r2SCAN run on zinc-blende AlP, hydrogen at an interstitial site (H_i) finished: distance from the H atom to its nearest neighbour, P (charge +1) = 1.40 Å, distance from the H atom to its nearest neighbour, Al (charge -1) = 1.90 Å